Calculated properties

PBEsol gives the Zr-Pt-Ni compound ZrPtNi₄ [#216] a bulk elastic modulus of 227 GPa.